First-principles data

We ran PBEsol on HSE06 geometries on Li on Ga's site next to Sc on Ga's site in wurtzite GaN (P63mc) (charge 0, spin 1, about Cs symmetry, nucleus: Ga with 4 N at 1.93 to 1.95 Å, 1.95 Å from the atom with the most spin, mean of 2 alike) and found that its quadrupole coupling eQVzz/h of ⁶⁹Ga is 10.2 MHz and its net spin on the atom (in its Voronoi cell) is 0.000 electrons.